- PdGa₄Al intermetallic in No. 140: SCAN+rVV10 (remark: doubtful: it includes the strain energy of another functional's geometry) enthalpy of formation -0.31 eV atom⁻¹